Simulation summary

* an O dangling bond (backed by three Hf) with Cl in place of the O near the interface of amorphous HfO2 on monolayer MoS2, 2.0 Å into the amorphous HfO2 from interface 1: HISS (remark: one site in one model; shallow levels aren't counted) equilibrium defect charge for any Fermi-level position within the band gap of monolayer MoS2 0.00 e
* O-decorated V_S near the interface between amorphous Al2O3 and monolayer MoS2, 1.5 Å into the monolayer MoS2 from interface 1: HSE06+D3(BJ) (remark: one site in one model; shallow levels aren't counted) equilibrium defect charge for any Fermi-level position within the band gap of monolayer MoS2 0.00 e
* vacant N site near the interface between a monolayer of MoS2 and its h-BN overlayer, 1.8 Å into the h-BN from interface 1: TASK (remark: one site in one model; shallow levels aren't counted; includes a wider rearrangement of the stack) equilibrium defect charge for any Fermi-level position within the band gap of monolayer MoS2 1 e
* an O vacancy near the interface of amorphous SiO2 on monolayer MoS2, 4.1 Å into the amorphous SiO2 from interface 1, at a site bonded to 2 Si: r²SCAN+rVV10 (remark: one site in one model; shallow levels aren't counted) equilibrium defect charge for any Fermi-level position within the band gap of monolayer MoS2 0.00 e